Calculated properties

In$_6$PtSr$_2$ (space group P$\bar{3}$m1) | DFT (PBEsol) (remark: without LO-TO splitting) | highest-frequency Γ mode without LO–TO splitting 158 cm⁻¹
Zr$_5$Hf$_4$Mg (space group P4/mmm), (101) surface plane, 9.3 Å film | DFT (PBEsol) | average DOS within approximately ±0.2 eV of the Fermi level 1.437 states/eV per atom
Li2In2STe3 (space group C2), Bi substituting for Te (site 1 of 2), 1 in 12 | DFT (PBEsol) | substitutional energy 1.59 eV
Mo$_3$WSe$_6$Te$_2$ (space group Cm), substitutional As on the Se site (site 1 of 3), 1 in 12 | rVV10 | substitutional energy 1.25 eV
Ga$_3$Zr$_5$O (space group P6$_3$/mcm), substitutional Pb on the Zr site (17-fold site), 1 in 20 | hybrid DFT (HSE06) (remark: doubtful: it includes the strain energy of another functional's geometry) | substitutional energy 2.43 eV
PuTe (space group Fm-3m), (110) surface, 4.3 Å film | DFT (PBEsol) | total magnetic moment per atom 3.00 Bohr magnetons per atom
CaSrBa$_2$ (space group R3m) | SevenNet-l3i5 (machine-learned potential) | mean atomic volume 56.3 Å³/atom
Ga$_3$RhLa$_4$ (space group Pmm2), substitutional Zr on the La site (next to 7 Ga), 1 in 16 | r2SCAN+SOC (remark: doubtful: it includes the strain energy of another functional's geometry) | substitutional energy 0.71 eV
BaNi2Si (space group P63/mmc) | SevenNet-l3i5 (machine-learned potential) | elastic stiffness constant C$_{44}$ 12.25 GPa | Poisson's ratio (Hill) 0.338 | aggregate compressional wave velocity V$_P$ 4.316 km/s | transverse elastic wave velocity in the polycrystal 2.135 km/s | Debye temperature Θ$_D$ from the average sound velocity 262.3 K
Ni$_3$Pt$_4$Co$_2$ (space group C2/m), (100) surface plane, 12.2 Å film | DFT (PBEsol) | total magnetic moment per atom 0.82 Bohr magnetons per atom
AgAuMg$_2$ (space group Fm$\bar{3}$m) | DFT (r2SCAN) | cell length a 6.557 angstrom
AlAg$_2$Mn$_2$S$_6$ (space group C2/m), (110) surface plane, 9.7 Å film | DFT (r2SCAN) | total magnetic moment per atom 0.63 Bohr magnetons per atom